When Hg vacancy in Mg2HgCdSe4 (space group I-42m) (in the growth that favours it most) is calculated with r²SCAN+rVV10 with HSE06 band edges, the formation energy with Fermi level at valence band top (charge +4) is 2.23 eV, the formation energy with Fermi level at valence band top (charge +3) is 1.68 eV, the formation energy with Fermi level at valence band top (charge +2) is 1.43 eV, the formation energy with Fermi level at valence band top (charge 0) is 2.63 eV, the formation energy with Fermi level at valence band top (charge -1) is 2.92 eV and the formation energy with Fermi level at valence band top (charge -2) is 4.13 eV.